Calculations on Ag₂CuSbTe₄ (I4̄2m) with HSEsol yield a calculated electronic band gap of 0.0 eV.
Calculations on β-strontium cyanamide with HSE06 hybrid DFT yield a calculated electronic band gap of 4.4 eV.